Simulation summary

At the rev-vdW-DF2 level, tetragonal Ba4Sb2O [I4mm] (in the Sr4Sb2O lattice) shows a calculated minimum direct energy gap of 0.198 eV.